Calculated properties

Crystal  Space group  Method  Atomic volume [Å³/atom]
Li2AlBS4  P2_1  PBE  17.6
Sr2Ga2B2O5(BO3)2  P-1  r²SCAN  10.8